TiMoGe2Si2 (C2), (100) surface, 4.2 Å film by DFT (PBE) => E_vac − E_F 4.54 eV
Fe6AsP2 (P-6) by DFT (PBE) => DOS within ~0.4 eV of E_F 0.975 states/eV per atom, spin polarization near the Fermi level -64.09 %, largest local spin magnetic moment μ_spin 2.202 μB, formation energy referenced to the P-62m phases of Fe2P and Fe2As -13.19 meV atom⁻¹
ordered Zr0.5Ti0.5Se2 (P2/m), ultrathin sheet, 2 layers by DFT (r2SCAN) => E_vac − E_F 5.48 eV
Cu2GaAlO4 (C2/m) by DFT (PBE) => volume per atom 10.9 Å3/atom
ordered Si0.75Ge0.25O2 (P3m1) by DFT (PBE) => formation energy per atom -2.35 eV per atom
Ag4Al (R-3m), In_Ag defect (next to 9 Ag and 3 Al), 3.57% In by DFT (PBEsol) => DOS within ~0.4 eV of E_F 0.290 states/eV per atom
ordered Cd0.5Hg0.5Te (P3m1), (11-20) surface, 6.9 Å film by PBEsol+D3(BJ) (remark: doubtful: it includes the strain energy of another functional's geometry) => surface formation energy 0.40 J m-2
ordered PbSe0.25S0.75 (Pm-3m) by MACE-MPA-0 (machine-learned potential) => volume per atom 28.1 Å3/atom